{"formula": "loss of one Cl atom from adsorbed AlCl2 to the surface, forming AlCl* and Cl*, on Al-terminated RuAl(100)", "xc": "rev-vdW-DF2", "Al-Cl distance in the transition state (breaking bond) [Å]": 3.56, "magnitude of the transition state's imaginary frequency (rigid slab) [cm-1]": 46, "net Bader charge on the adsorbate in the transition state [e]": -1.39, "zero-point correction to the forward barrier [eV]": -0.03}